Computed values

With r²SCAN, we obtain for Na2YBe2Ni7Al12O36 (Pm, monoclinic) a density of 4.39 g/cm³, an energy above competing phases of 52 meV/atom and a cohesive energy of 5.61 eV/atom.

Calculations on the (110) surface of LuScVFe3 (Cmc21) with r²SCAN yield a surface energy of 1.71 J/m².

With r2SCAN+rVV10, we obtain for pure-silica chabazite (SiO2) (R-3m) a formation energy of -3.00 eV per atom. Experimentally, SiO2 (amorphous) has a formation enthalpy of -903.49 kJ/mol (298.15 K).

With r2SCAN+rVV10, we obtain for ScWAs3 (P21/m, monoclinic) a density of 8.33 g/cm³, an energy above competing phases of 87 meV/atom, a cohesive energy of 4.97 eV/atom and a states at Fermi level of 0.19 per eV per atom.

With r2SCAN+rVV10, we obtain for LiGeTe2 (R-3m, rhombohedral) a bulk modulus of 41 GPa.

With r²SCAN, we obtain for BiCuO3 (R3c) a density of 9.09 g/cm³, an energy above competing phases of 64 meV/atom and a cohesive energy of 3.86 eV/atom.

With r2SCAN+rVV10, we obtain for Hf3Te5 (P-1) an energy above competing phases of -2 meV/atom and a states at Fermi level of 0.36 per eV per atom.

Calculations on BiInO2 (P63/mmc, hexagonal) with r2SCAN+rVV10 yield a bulk modulus of 130 GPa.